Crystal	Symmetry	System	Method	Density of states within about 0.2 eV of the Fermi level [states/eV per atom]	Mean Fermi velocity [10⁵ m/s]	Energy relative to the unstrained cell [meV/atom]	Mean in-plane stress, positive in tension [GPa]
NiMnTaTi	F-43m	under biaxial strain of +1% in the (001) plane	DFT (r2SCAN)	1.104	2.793	2.290	2.653